Crystal & Symmetry & Method & Remark & Result \\
\hline
cubic YGaF₆ & Fm-3m, no. 225 & WC & doubtful & hole mass (harmonic mean over directions) 3.867 m_e \\
CaMgSe2 & P4/mmm & vdW-DF-cx & - & hole mass (harmonic mean over directions) 0.331 m_e \\
rhombohedral MgTl₂S₄ & R-3m, no. 166 & r²SCAN+D3(BJ) & doubtful & hole mass (harmonic mean over directions) 2.369 m_e \\
tetragonal K₂SrMgBi₂ & P-4m2, no. 115 & DFT (PBEsol) & doubtful & hole mass (harmonic mean over directions) 1.604 m_e \\
orthorhombic ScNbO₄ & Pnc2, no. 30 & DFT-LDA & doubtful & hole mass (harmonic mean over directions) 2.849 m_e \\
trigonal Hf₂TiS₃Se₃ & P3m1, no. 156 & rVV10 & doubtful: the gap is so narrow that the bands may be inverted & hole mass (harmonic mean over directions) 0.172 m_e \\
cubic SrLu₂S₄ & Fd-3m, no. 227 & DFT (PBEsol) & doubtful & hole mass (harmonic mean over directions) 0.963 m_e \\
cubic LaSeCl & F-43m, no. 216 & DFT (PBEsol) & doubtful & hole mass (harmonic mean over directions) 0.829 m_e \\
monoclinic Li₂CdI₄ & C2/m, no. 12 & r2SCAN meta-GGA & doubtful & hole mass (harmonic mean over directions) 1.293 m_e \\
tetragonal ordered Mg₀.₅Cd₀.₂₅Zn₀.₂₅S & P-42m, no. 111 & TASK & - & hole mass (harmonic mean over directions) 0.644 m_e \\
TaRuBi & F-43m & LAK & - & hole mass (harmonic mean over directions) 0.663 m_e \\
B6SbP5 & P31m & r²SCAN+D3(BJ) & - & hole mass (harmonic mean over directions) 0.355 m_e; highest zone-centre vibration of the computed cell 840.4 cm⁻¹; energy of mixing from BP and BSb in the P63mc structure 49.78 meV/atom \\
LaBrI2 & P21/m & r²SCAN+D3(BJ) & - & hole mass (harmonic mean over directions) 0.729 m_e \\
monoclinic Hf₃TeS₂H₃Br₃ & Cm, no. 8 & r²SCAN+rVV10 & - & hole mass (harmonic mean over directions) 0.783 m_e; energy of mixing from HfSHBr and HfTeHBr in the R3m structure 2.670 meV/atom \\
tetragonal ordered Rb₀.₅K₁.₅O & P-4m2, no. 115 & DFT (PBEsol) & - & hole mass (harmonic mean over directions) 3.303 m_e; shear modulus (Hill average) 12.01 GPa; Young's modulus (Hill average) 31.77 GPa; elastic constant C11 45.89 GPa; elastic constant C12 31.99 GPa \\
Zn6SSe4Te & P3m1 & PBEsol+U & - & hole mass (harmonic mean over directions) 0.297 m_e \\
Cs2SrPb2Se2S2 & C2/m & DFT-LDA & - & hole mass (harmonic mean over directions) 0.813 m_e \\
rhombohedral Li₂CdPbBr₆ & R3, no. 146 & optB88-vdW & - & hole mass (harmonic mean over directions) 1.349 m_e; shear modulus (Hill average) 9.45 GPa; Young's modulus (Hill average) 25.15 GPa; elastic constant C11 39.84 GPa; elastic constant C12 20.79 GPa \\
triclinic WTeCl₄ & P-1, no. 2 & rVV10 & doubtful & hole mass (harmonic mean over directions) 1.431 m_e \\
triclinic In₂SnTe₅ & P1, no. 1 & r2SCAN meta-GGA & doubtful & hole mass (harmonic mean over directions) 0.456 m_e \\
rhombohedral ordered KRbSe₀.₅Te₀.₅ & R3m, no. 160 & r2SCAN meta-GGA & doubtful & hole mass (harmonic mean over directions) 2.745 m_e \\
trigonal ZrHf₂S₂Se₄ & P3m1, no. 156 & mTASK & - & hole mass (harmonic mean over directions) 0.330 m_e \\
NaHSe & R-3m & mTASK & doubtful & hole mass (harmonic mean over directions) 1.045 m_e \\
BiAsTe3 & Cm & mBEEF & - & hole mass (harmonic mean over directions) 0.274 m_e \\